First-principles data

| Crystal | Symmetry | Case | Method | Remark | Result |
|---|---|---|---|---|---|
| In2Al3N5 | R3m | +1% biaxial strain in the (0001) plane | DFT-r2SCAN | - | lattice constant a 3.289 Å; lattice constant c 40.32 Å; density 5.020 g/cm³; mean distance to the nearest neighbour 1.935 Å; shortest distance from In to its first shell of neighbours 2.096 Å; longest distance from In to its first shell of neighbours 2.182 Å |
| delta-Al3Pd2 | P-3m1 | - | DFT (LDA) | without LO-TO splitting | highest zone-center phonon 344 cm⁻¹ |
| Au2SrP | I-4m2 | - | PET-OMat-S (machine-learned potential) | - | volume 23.5 Å³ per atom |
| Zn2NbMg | Fm-3m | - | DFT-HSE06 | - | computed band gap 0.00 eV |
| Ru2CaP2 | I4/mmm | on the lattice of YbRu2P2 | DFT-r2SCAN | without LO-TO splitting | highest zone-center phonon 401 cm⁻¹ |
| TaGeSi | I4mm | - | DFT (LDA) | - | formation energy -0.36 eV per atom |
| SnAlMo10 | C2/m | - | DFT (LDA) | - | density of states within about 0.4 eV of the Fermi level 0.864 states/eV per atom; energy of mixing from Mo5Al and Mo5Sn in the Cmmm structure 4.651 meV/atom |
| FrLi3S2 | P-3m1 | - | DD-RSH-CAM+SOC | - | computed smallest direct gap 5.271 eV |
| ZnSn2MgTe4 | C2/m | - | PET-MAD-S 1.6 (machine-learned potential) | - | bulk modulus 44 GPa |
| AuKBaF6 | C2 | on the lattice of BaAgAuF6 | DFT-PBEsol | without LO-TO splitting | highest zone-center phonon 629 cm⁻¹ |
| AgSrSeCl | P4/nmm | - | DFT-PBEsol | doubtful: two programs disagree under PBEsol | Poisson's ratio (Hill average) 0.307; longitudinal speed of sound in a polycrystal 3.596 km/s; transverse speed of sound in a polycrystal 1.896 km/s; elastic Debye temperature 221.4 K |
| ordered Ti0.75Zr0.25 | Cmmm | on the lattice of Sc3Zr | HSEsol | - | density of states within about 0.2 eV of the Fermi level 0.835 states/eV per atom; spin polarisation near the Fermi level 8.70 %; largest spin moment on one atom 1.600 μB |
| Pd5Co | Cmmm | - | DFT-r2SCAN | - | lowest optical phonon at the zone centre (negative if imaginary) 116.3 cm⁻¹ |
| Ti2HfTe6 | P-31m | -3% biaxial strain in the (0001) plane | r²SCAN+D3(BJ) | - | density of states within about 0.2 eV of the Fermi level 0.411 states/eV per atom; mean in-plane stress, positive in tension -2.796 GPa |
| In2Cu3ScO6 | P-3m1 | - | DFT-r2SCAN | - | lowest optical phonon at the zone centre (negative if imaginary) 31.13 cm⁻¹; mean lattice thermal conductivity at 300 K 21.44 W/(m K); lattice thermal conductivity along the c axis at 300 K 24.60 W/(m K); mean lattice thermal conductivity at 300 K with a single isotope of each element 21.97 W/(m K) |
| Ba2SrMg | P4/mmm | on the lattice of Ba2SrZn | HSE12s | doubtful | mean Fermi velocity 2.010 10⁵ m/s |
| Ti2NbMo5 | C2/m | - | DFT-PBEsol | - | computed band gap 0.00 eV |
| ZnHgCd2Se4 | Cm | +0.8% biaxial strain in the (001) plane | Stillinger-Weber (force field) | without LO-TO splitting | highest zone-center phonon 301 cm⁻¹ |
| In4TaHf | P4/mmm | - | MACE-MPA-0 (machine-learned potential) | - | shear modulus (Hill average) 29.27 GPa; Young's modulus (Hill average) 79.36 GPa; elastic constant C11 105.0 GPa; elastic constant C12 82.63 GPa; elastic constant C13 61.67 GPa; elastic constant C33 229.2 GPa |
| W2TaB2 | P4/mbm | - | SevenNet-0 (machine-learned potential) | - | bulk modulus 298 GPa |
| Sr5Mg | R32 | - | DFT (LDA) | doubtful: it includes the strain energy of another functional's geometry | formation energy 0.08 eV per atom |
| B2NP | Pmn2_1 | - | PET-OMAD-S (machine-learned potential) | - | formation energy -0.43 eV per atom |
| WSe3 | Im-3 | -1% biaxial strain in the (001) plane | DFT-PBEsol | - | lowest optical phonon at the zone centre (negative if imaginary) 88.94 cm⁻¹ |
| TaPt2 | I4/mmm | - | DFT-PBEsol | - | bulk modulus 278 GPa |
| K3FrBr4 | Cmmm | - | HISS+SOC | - | elastic Debye temperature 139.4 K |
| Al10TiW | P312 | - | PET-OMat-S (machine-learned potential) | - | elastic constant C44 92.37 GPa; Poisson's ratio (Hill average) 0.210; longitudinal speed of sound in a polycrystal 6.875 km/s; transverse speed of sound in a polycrystal 4.167 km/s; elastic Debye temperature 546.6 K |
| Al6CuIr | P4/mmm | - | DFT-r2SCAN | - | density 6.033 g/cm³; mean distance to the nearest neighbour 2.710 Å; lattice constant a 5.438 Å; lattice constant c 3.888 Å; mean distance from the Ir site to its 12 nearest neighbours 2.735 Å |
| In2Co2Sr | I4/mmm | on the lattice of SrIr2In2 | PET-OMat-S (machine-learned potential) | without LO-TO splitting | highest zone-center phonon 206 cm⁻¹ |
| Pb2Si3 | C2/m | - | PET-OMat-S (machine-learned potential) | without LO-TO splitting | highest zone-center phonon 446 cm⁻¹ |
| InRu2Y3 | P4/mmm | - | BEEF-vdW | without LO-TO splitting | highest zone-center phonon 208 cm⁻¹ |
| ZnCsAs | P6_3/mmc | - | DFT-PBEsol | - | bulk modulus 34 GPa |
| CaY2Pt3 | P4/mmm | - | optB88-vdW | - | computed band gap 0.00 eV |